DFT results

* Tl3BiNp2O9 (P-3m1, #164): r²SCAN magnetic moment 0.0 μB/atom